Simulation summary

| Compound | Symmetry | Theory | Result |
|---|---|---|---|
| PuMn2Na3O6 | C2/m, No. 12 | r2SCAN+U | cell volume per atom 12 Å3/atom |
| V3O13P3 | P2_1/m, No. 11 | r2SCAN+U | vanadium 3d occupation number per atom 3.0; occupied V 3d band center relative to the valence band maximum -3.57 eV; phosphorus 3p occupation number per atom 1.0; occupied P 3p band center relative to the valence band maximum -6.87 eV; oxygen 2p occupation number per atom 5.0; occupied O 2p band center relative to the valence band maximum -4.61 eV |
| Hg·NH3 | Aem2 | r2SCAN+rVV10 | daylight transmission at 10 nm thickness 35 %; hyperbolic bandwidth 0.76 eV; average interband ε₂ between 800 and 2500 nm 3.0 |
| Pd2CoSc3 | P4/mmm, No. 123 | r2SCAN | modulus of elasticity in shear 49.4 GPa; Young modulus 129 GPa; negative ratio of transverse to axial strain 0.31; density 6.57 g/cm³; bulk modulus −V(∂P/∂V) 113 GPa; elastic anisotropy index Aᵁ 0.04 |
| CaFe2CmO6 | P-1 | r2SCAN+U | average volume of calcium atoms by Bader partitioning 11.5 Å^3; average volume of iron atoms by Bader partitioning 7.0 Å^3; mean Bader volume per curium atom 15.8 Å^3; average volume of oxygen atoms by Bader partitioning 12.0 Å^3 |
| GaMgCa3 | Pm-3m, No. 221 | r2SCAN | volume-specific absorption cross-section σ_abs/V of a small sphere in H₂O (400–700 nm) 34 μm²/μm³; volume-specific absorption cross-section σ_abs/V of a small sphere in H₂O (700–1350 nm) 5.9 μm²/μm³ |
| Ba3Sb2O8 | R-3m, No. 166 | r2SCAN | modulus of elasticity in shear 29.8 GPa; Young modulus 78.6 GPa; negative ratio of transverse to axial strain 0.32; density 5.70 g/cm³; bulk modulus −V(∂P/∂V) 69.6 GPa; elastic anisotropy index Aᵁ 0.48 |
| CuPO4 | Pnma, No. 62 | r2SCAN | electron effective mass along the b axis 0.22 m0; effective electron mass in the a direction 1.2 m0; c-axis electron effective mass 7.4 m0 |